Simulation summary

We ran PBEsol on HfNi4As2 (No. 136) and found that its D(E) averaged from about 0.4 eV below to about 0.4 eV above EF is 0.693 states/eV per atom.